Formula & Space group & System & Method & Remark & Result \\
\hline
Si-N bond breaking in silicon nitride (modeled by the cluster Si(NHSiH3)3-NH2) by an aqueous etchant of HF plus HCl & - & 3 additional explicit water molecules, 1 M preassociated etchant, associative pathway & LC-ωPBE-D3(BJ)/SMD//B3LYP-D4 & this method missed its lab check; in ωB97M-V/SMD it lies below a neighboring minimum, so is no barrier from that side & free energy of the hydrogen-transfer transition state TS2 with respect to the isolated reactants at 25 °C -57.7 kJ mol⁻¹ \\
the gas-phase reaction GeH3(NHtBu) → GeH3 + NHtBu & - & - & PBE0-D3(BJ) & - & reactant Ge-N distance to the leaving group 1.835 angstrom; total Wiberg-Mayer bond order to the dissociating ligand 0.91; compliance-based force constant of the bond that breaks 321 N/m; net Bader charge on the leaving group in the reactant -0.52 e; ΔE_elec for dissociation into unrelaxed fragments 330 kJ mol⁻¹ \\
InGaZnO4 & #10 & O self-interstitial adjacent to a Mg-on-Zn substitution, Ga and Zn ordered in rows, charge +1, spin 1/2, about Cs symmetry, nucleus: Zn with 4 O at 1.98 to 2.00 Å, 3.08 Å from the atom with the most spin, mean of 2 alike & HSE06 & the isotropic part lacks core polarization & ⁶⁷Zn Fermi contact parameter a -0.58 MHz; ⁶⁷Zn dipolar hyperfine coupling T (A∥ = a_iso + 2T) 0.10 MHz \\
NH3 adsorbed on (0001)-oriented ruthenium after prior adsorption of 1.9 C₅H₅ groups per nm² & - & surface cell area 1.59 nm² & rev-vdW-DF2 & - & q_Bader(ads) 0.10 e; adsorption-induced work function change -0.33 eV; largest harmonic frequency of the adsorbed species 3427 cm⁻¹ \\
hydroxylated α-Al2O3(0001) termination with 15.3 μ-OH/nm² & - & surface O atom (bonded to 2 Al, and to Al of the adsorbate; level with the adsorbate-free surface's top heavy atom) beside the adsorbed product of the step O-H* + AlMe2Cl → O-AlMeCl* + CH4, surface coverage 0.73 nm⁻² & r²SCAN+rVV10 & the product may have lower forms & O-Al bond length (min) 1.79 angstrom; largest bonded O–Al distance 1.88 angstrom; length of the O-Al bond to the adsorbed species 1.74 angstrom \\
Ta_Al at the Σ5 (310)[001] STGB of CsCl-type RuAl & - & 0.84 nm² per solute atom & RPBE & not checked against measurements & impurity segregation energy at the most favourable site with respect to a substitutional lattice site in bulk RuAl (negative = exothermic) 0.28 eV \\
clean W(110) & - & reaction Ru(chd)(CO)3 → C9H7O3Ru* + H* (by C-H scission; Ru(chd)(CO)3 = tricarbonyl(1,3-cyclohexadiene)ruthenium), 1.13 nm² supercell & r²SCAN+rVV10 & - & Bader partial charge on the reacting C atom in the transition-state structure -0.06 e; Bader partial charge on the reacting H atom in the transition-state structure -0.31 e \\
HfCp(NMe2)3 adsorbed on a free sheet of graphene & - & molecularly adsorbed at 0.77 per nm² & r²SCAN+rVV10 & - & substrate deformation energy E_def,sub 0.00 eV; adsorbate deformation energy 0.12 eV; interaction energy between the deformed adsorbate and the deformed surface -0.79 eV; nonlocal vdW term of the adsorption energy -0.58 eV \\
MeSO3H adsorbed on amorphous SiO2 with 4.1 F per nm² & - & molecularly adsorbed at 0.69 per nm² & RPBE-D3//r²SCAN+rVV10 & not checked against measurements; one small patch, and a learned potential made the glass; the surface is metastable, as it has a lower form & Ead (negative values indicate attraction to the surface) -0.61 eV \\
gas-phase ion-pair formation e⁻ + IrCp(CO)(PF3) → IrCp(PF3)⁻ + CO⁺ + e⁻ & - & - & B2GP-PLYP-D3(BJ)//ωB97X-D3(BJ) & not checked against measurements & thermodynamic threshold (T = 0 K) 15.42 eV \\
a-InGaO (In:Ga = 3:1) & - & In atom (bonded to 5 O; 3.48 Å from the defect) at an O vacancy (charge +2; the missing O was bonded to 2 In and 1 Ga; nearest metals In at 2.5 Å, In at 2.6 Å, Ga at 2.9 Å, Ga at 3.1 Å and In at 3.5 Å) & r2SCAN & such values missed their lab check, which had only other elements; a learned potential made the glass; the sign means little, as η is near 1 & ¹¹⁵In C_Q 371 MHz; EFG tensor asymmetry 1 \\
HfF4 (100) & - & ligand transfer F* + AlCl(CH3)2 → Cl* + AlF(CH3)2, which hands Cl to a top Hf atom (originally bonded to 6 F), 1.52 nm² surface cell & transition-state theory on rev-vdW-DF2//r²SCAN+rVV10 & r2SCAN+rVV10 missed its lab check on barriers; a higher saddle may lie on the way; a lower path may exist; the products lie above the transition state & log10 of the first-order rate constant in s⁻¹ for reaction of the adsorbed reactant at 150 °C 9.9; log10 of the first-order rate constant in s⁻¹ for reaction of the adsorbed reactant at 250 °C 10.4; log10 of the first-order rate constant in s⁻¹ for reaction of the adsorbed reactant at 350 °C 10.7 \\
gaseous RuI3 & - & name: ruthenium triiodide & ωB97M-V//ωB97X-D3(BJ) & not checked against measurements; probably a little low, as the bonds to iodine come out too short & EA_vert 3.29 eV; vertical photodetachment energy of the anion 4.27 eV \\
gaseous SiCl2(OSiH3) & - & name: dichloro(siloxo)silicon & ωB97M-V without VV10//ωB97X-D3(BJ) & - & permanent dipole moment (PDM) 1.32 D \\
Lu-substituted wurtzite AlN (8.33% cation-site substitution) & - & (0001) thin film, in-plane biaxial strain +2%, one Al44Lu4N48 quasirandom supercell, homogeneous ferroelectric switching along the path through the planar h-BN-like configuration & r2SCAN & not checked against measurements & energy barrier for polarization reversal 267.5 meV per formula unit; relative energy of the reversed state (initial state = 0, dopants not redistributed) 0.3 meV per formula unit; spontaneous polarisation along c, taken as half the switched charge 118.1 μC/cm² \\
TiN(100) (clean surface) & - & reaction EtOH → OEt* + H* (by O-H scission, with the H going to the surface's N; EtOH = ethanol), 1.16 nm² supercell & r²SCAN+rVV10 & this method missed its lab check on barriers & activation barrier from the adsorbed state 0.35 eV; transition-state energy referenced to the reactants at infinite separation -0.55 eV \\
gaseous VOBr2 & - & name: dibromooxovanadium & CCSD(T)//ωB97X-D3(BJ) & not checked against measurements; a large triples correction & vertical ionisation energy (VIE) 9.59 eV; adiabatic IE 9.34 eV \\
otherwise H-passivated Si(001)-(2×1) surface & - & band of the Si-Si stretch of SiH3 bonded to Si (one mode per cell) at the reacting site after the step Si2H6(g) → Si2H5* + H* (at the two atoms of one dimer (bare Si and bare Ge)), cell area 2.4 nm² & r²SCAN+rVV10 & the product may have lower forms & average interatomic distance in the bonds that stretch 2.337 angstrom; interatomic force constant along the bond axis, from the Cartesian Hessian 9.6 eV/Å²; relative weight of the specified vibration in the band 76 % \\
gas-phase ion-pair formation e⁻ + Sn(SiMe3)Cl3 → SnCl3⁻ + SiMe3⁺ + e⁻ & - & - & ωB97M-V//ωB97X-D3(BJ) & not checked against measurements & thermodynamic threshold (T = 0 K) 5.14 eV \\
gas-phase reaction Al(Me-amd)Cl2 → Al(Me-amd)Cl + Cl & - & Me-amd: N,N'-dimethylacetamidinate & ωB97M-V//PBE0-D3(BJ) & not checked against measurements & enthalpy of reaction at 298 K 531.1 kJ mol⁻¹ \\
HfN & #225 & (111) CTB centred on an anion layer & LDA on r²SCAN geometries & not checked against measurements & planar fault energy 1091 mJ/m² \\
CH2CHCCH adsorbed on Mo/N-terminated β-Mo2N(001) & - & - & detailed balance with unit sticking on RPBE//rev-vdW-DF2 & the same calculation in rev-vdW-DF2 missed its lab check on binding energies; the program warned about an electronic state & common logarithm of the desorption rate coefficient k_des in s⁻¹ at 200 °C -4.3; common logarithm of the desorption rate coefficient k_des in s⁻¹ at 300 °C -0.2; common logarithm of the desorption rate coefficient k_des in s⁻¹ at 400 °C 2.6 \\
gaseous Ni(CO)4 & - & 10 Pa in 100 Pa of N2 & unimolecular rate theory on CCSD(T)//PBE0-D3(BJ) & the same calculation in ωB97M-V missed its lab check on main-group rates; the program warned about an electronic state & upper bound on the total one-step unimolecular decomposition rate constant, as log10(k/s⁻¹), at 100 °C -0.1; upper bound on the total one-step unimolecular decomposition rate constant, as log10(k/s⁻¹), at 200 °C 2.6; upper bound on the total one-step unimolecular decomposition rate constant, as log10(k/s⁻¹), at 300 °C 4.2; upper bound on the total one-step unimolecular decomposition rate constant, as log10(k/s⁻¹), at 400 °C 5.1; conservative (lower-bound) decomposition temperature, total one-step unimolecular rate of 0.01 s⁻¹ 55 °C \\
isolated neutral Tc–Rh diatomic system & - & lowest state found, impact parameter b = 0, vs. Ecm & scalar-relativistic MP2 & not checked against measurements & minimum approach distance at an energy of 100 eV 1.118 angstrom; minimum approach distance at an energy of 1000 eV 0.687 angstrom; minimum approach distance at an energy of 3000 eV 0.4877 angstrom \\
second intermediate in the aqueous cleavage of the Si-N bond of Si(NHSiH3)3-NH2 (a cluster model of silicon nitride) by HF with HCl & - & 3 further explicit waters, etchant at 1 mol/L, its parts already together, associative path; at this point: adduct & B3LYP-D4/C-PCM & - & internuclear distance of the scissile Si–N bond to the leaving group 1.955 angstrom; silicon–fluorine distance in the new bond 1.731 angstrom; angle subtended at the central atom by the added group and the leaving group 176 deg \\
Cl loss from SiClN(C(CH3)(NCH(CH3)2))(CH(CH3)2)* to give SiN(C(CH3)(NCH(CH3)2))(CH(CH3)2)* + Cl* on NiSi(111) (Ni/Si-terminated) & - & - & harmonic transition-state theory on rev-vdW-DF2 & this method missed its lab check on barriers & log10 of the reverse reaction rate per site in s⁻¹ at unit coverages and 300 °C 2.5 \\
amorphous HfO2 with 6.7 OH/nm² & - & tricarbonyl(trimethylenemethane)ruthenium adsorbed on a full inhibitor layer of (dimethylamino)trimethylsilane (bound by SiMe3(NMe2) + H* → SiC3H9* + C2H7N; 2.5 per nm²), 1.19 nm² supercell & r²SCAN+rVV10 & one patch of a glass that a learned potential made & shortest C–H distance between the molecule and the surface (C in the molecule, H in the surface) 2.61 angstrom; Ru height of the precursor above the pristine layer's top heavy atom 0.2 angstrom; Bader net charge of the adsorbate -0.01 e \\
Dy-substituted wurtzite AlN (8.33% cation-site substitution) & - & no applied stress, one quasirandom Al44Dy4N48 supercell, lowest-energy route found for polarity inversion of 48 f.u., path unconstrained & HSE06 on r²SCAN+rVV10 geometries & 4f levels left out & calculated E_gap (at the transition state) 4.5 eV \\
cassiterite (SnO2) & - & Mn-on-Sn substitution, energetically preferred configuration in each charge state & HSE06 & the supercell may bias an open shell's anisotropy; not checked against measurements & ∂E^f/∂ε_biax, (001) plane, tensile ε > 0, q = +1, EF = VBM 105 meV/%; first derivative of the defect formation energy with respect to tensile strain, [100] uniaxial stress, q = +1, Fermi level pinned at the top of the valence band 22 meV/% \\
isolated slab of 8 cation layers cleaved from bulk Fm-3m fluorite CeO2 parallel to (110) & - & pristine surface & r²SCAN+rVV10 & this method missed its lab check & interlayer relaxation between cation layers 1 and 2 relative to the bulk (numbered from the surface, averaged over both faces) -13.5 %; interlayer relaxation between cation layers 2 and 3 relative to the bulk (numbered from the surface, averaged over both faces) 6.9 %; interlayer relaxation between cation layers 3 and 4 relative to the bulk (numbered from the surface, averaged over both faces) -3.3 %; interlayer relaxation between cation layers 4 and 5 relative to the bulk (numbered from the surface, averaged over both faces) 2.5 % \\
β-Ga2O3 (C2/m) with Si on 1.67% of the Ga sites (6.3×10²⁰ cm⁻³) & - & periodic array of neutral dopants, site beside 4 O, at the undoped r2SCAN lattice, no spin-orbit coupling & TASK on r²SCAN geometries & the same calculation in HSE06 missed its lab check & EF − E_VBM 4.809 eV; doping-induced increase in optical bandgap 0.758 eV; m*e,opt 0.408 mₑ; bare plasma frequency ωp 1.46 eV \\
HfO2 (polar orthorhombic Pca2₁) doped with Mg on 3.12% of the cation sublattice and charge-balanced by vacancies on 1.56% of O sites & - & -3% biaxial strain relative to the polar phase's (111) plane, lowest-energy orientation for this phase, one Hf31MgO63 SQS cell & HSE06 on r²SCAN+rVV10 geometries & not checked against measurements & total energy relative to the ferroelectric orthorhombic (Pca2_1) film 0.0 meV per formula unit \\